Calculated properties

With r2SCAN, we obtain for orthorhombic Mg<sub>2</sub>PdCuGe<sub>2</sub> (Ibam, orthorhombic) a mean Mg Bader volume of 6.5 Å^3, a mean Pd Bader volume of 20.0 Å^3, a mean Cu Bader volume of 14.8 Å^3 and a mean Ge Bader volume of 27.2 Å^3. With r2SCAN, we obtain for Rb2GdF5 (Pnma) a mean Rb Bader volume of 24.5 Å^3, a mean Gd Bader volume of 14.4 Å^3 and a mean F Bader volume of 16.3 Å^3. With r2SCAN, we obtain for tetragonal MgHf<sub>4</sub>Zr<sub>5</sub> (P4/mmm, tetragonal) a mean Mg Bader volume of 11.9 Å^3, a mean Hf Bader volume of 24.3 Å^3 and a mean Zr Bader volume of 24.1 Å^3. Calculations on monoclinic BaSr<sub>3</sub>Ag (P2<sub>1</sub>/m, monoclinic) with r2SCAN yield a mean Ba Bader volume of 49.5 Å^3, a mean Sr Bader volume of 44.6 Å^3 and a mean Ag Bader volume of 63.6 Å^3. Calculations on hexagonal EuAgAs (P6<sub>3</sub>/mmc, hexagonal) with r2SCAN yield a mean Eu Bader volume of 20.5 Å^3, a mean Ag Bader volume of 22.3 Å^3 and a mean As Bader volume of 28.2 Å^3. Calculations on tetragonal LaMnCuP<sub>2</sub> (I-4m2, tetragonal) with r2SCAN yield a mean La Bader volume of 21.7 Å^3, a mean Mn Bader volume of 11.6 Å^3, a mean Cu Bader volume of 12.7 Å^3 and a mean P Bader volume of 21.9 Å^3. Calculations on NiSeO4 (C2/c) with r²SCAN+U yield a mean Ni Bader volume of 11.6 Å^3, a mean Se Bader volume of 7.8 Å^3 and a mean O Bader volume of 15.8 Å^3. Calculations on tetragonal Ca<sub>4</sub>SiP<sub>4</sub> (P4<sub>2</sub>/nmc, tetragonal) with r2SCAN yield a mean Ca Bader volume of 14.2 Å^3, a mean Si Bader volume of 8.6 Å^3 and a mean P Bader volume of 35.7 Å^3. With r2SCAN, we obtain for monoclinic LiMg<sub>2</sub>ScSe<sub>4</sub> (P2/m, monoclinic) a mean Li Bader volume of 3.8 Å^3, a mean Mg Bader volume of 6.0 Å^3, a mean Sc Bader volume of 10.8 Å^3 and a mean Se Bader volume of 34.1 Å^3. Calculations on orthorhombic cadmium(II) telluride (Pbca, orthorhombic) with r²SCAN+rVV10 yield a mean Cd Bader volume of 24.6 Å^3 and a mean Te Bader volume of 45.2 Å^3. Calculations on monoclinic La<sub>2</sub>Pd<sub>3</sub>Zn<sub>2</sub> (C2/m, monoclinic) with r2SCAN yield a mean La Bader volume of 22.4 Å^3, a mean Pd Bader volume of 22.1 Å^3 and a mean Zn Bader volume of 16.5 Å^3. Calculations on triclinic C<sub>18</sub>H<sub>15</sub>NO<sub>2</sub> (P-1, triclinic) with r²SCAN+rVV10 yield a mean C Bader volume of 10.2 Å^3, a mean H Bader volume of 6.2 Å^3, a mean O Bader volume of 17.0 Å^3 and a mean N Bader volume of 11.2 Å^3.